First-principles data

Task: estimate the LDA (VWN) result for Nb₂Pt₂Ag₅Pd₃ [Cm].
Answer: N(E) within ~0.4 eV of EF 0.620 states/eV per atom

Task: estimate the r2SCAN result for Sc₂TeSe [R3m].
Answer: N(E) within ~0.4 eV of EF 0.461 states/eV per atom

Q: What does PBEsol give for a Si-on-Al substitution (12-fold site) in Pd₅Al₆ [C2/m] (1 out of 30)?
A: The N(E) within ~0.4 eV of EF is 0.316 states/eV per atom.

Q: What does HISS give for a Co-on-Ru substitution in Mg₃Ru₂Ga₃ [P6̄2m] (1 out of 6)?
A: The N(E) within ~0.4 eV of EF is 0.349 states/eV per atom.